Computed values

When the (001) surface of CuS2 (space group Pa-3) (8.6 Å film) is calculated with r2SCAN+D3(BJ), the WF is 5.25 eV.